First-principles data

An O atom (bonded to 3 In and 1 Ga at 2.04 to 2.17 Å) in non-crystalline InGaZnO4 (defect-free, quenched sample 6) was studied in HSE06 on r²SCAN geometries (remark: such values missed their lab check; a learned potential made the glass), where its C_Q(¹⁷O) equals 2.16 MHz.